| Formula | Case | Method | Remark | Result |
|---|---|---|---|---|
| 2H-MoS$_2$:Ti (P63/mmc, 12.5% Mo-site substitution, [Ti] = 2.3×10²¹ cm⁻³) | periodically doped bulk layered solid, neutral dopants, cell held at the pristine r2SCAN+rVV10 size and shape, no spin-orbit interaction | HSE06 on r²SCAN+rVV10 geometries | not checked against measurements; its carriers are neither clearly free nor bound | shift of the conduction band edge on doping (aligned at the host's cores) 0.150 eV; spectral weight kept by the conduction band edge 92 %; share of the conduction band edge on Ti 2.0 % |
| 4H-SiC (P63mc) with Cd on 2.78% of the Si sites (1.3×10²¹ cm⁻³) | periodic array of neutral dopants, site beside 4 C (hexagonal), at the undoped r2SCAN lattice, site symmetry 3m, no spin-orbit coupling | LAK on r²SCAN geometries | not checked against measurements; another form is close in energy, and other methods may prefer it | shift of the conduction band edge on doping (aligned at the host's cores) 0.125 eV; spectral weight kept by the conduction band edge 95 %; share of the conduction band edge on Cd 1.4 %; spin splitting of the conduction band edge (minority minus majority) 0.019 eV |
| W_Zn-doped Zn$_2$SnO$_4$ (P$_{4122}$) at 12.5% site fraction, 3.1×10²¹ W/cm³ | charge-neutral periodic doping, site bonded to 6 oxygen atoms, cell fixed to the undoped r2SCAN lattice, dopant site symmetry 2, no spin-orbit interaction | r2SCAN | not checked against measurements | shift of the conduction band edge on doping (aligned at the host's cores) -0.123 eV; spectral weight kept by the conduction band edge 84 %; share of the conduction band edge on W 8.2 %; spin splitting of the conduction band edge (minority minus majority) 0.140 eV |